{"compound": "cubic Pt(110) on hexagonal Si3N4(10-10), fit 2", "method": "r2SCAN+rVV10", "remark": "this method failed a lab check: work of separation", "work per unit area to separate the interface into two free surfaces [J/m^2]": 3.08}
{"compound": "Pm-3m ScPt(110) on Fm-3m LaTe(100)", "method": "r2SCAN+rVV10", "work per unit area to separate the interface into two free surfaces [J/m^2]": 1.33, "shortest interatomic distance across the interface [Å]": 2.79, "contact potential difference [eV]": 0.911}
{"compound": "cubic CaO(100) on orthorhombic Ag2O3(010)", "method": "r2SCAN+rVV10", "work per unit area to separate the interface into two free surfaces [J/m^2]": 1.71, "shortest interatomic distance across the interface [Å]": 2.14, "interface dipole barrier [eV]": -2.26}
{"compound": "tetragonal Mo5Si3(100) on cubic HfN(100)", "method": "r2SCAN+rVV10", "work per unit area to separate the interface into two free surfaces [J/m^2]": 3.21, "shortest interatomic distance across the interface [Å]": 2.21, "contact potential difference [eV]": 2.13}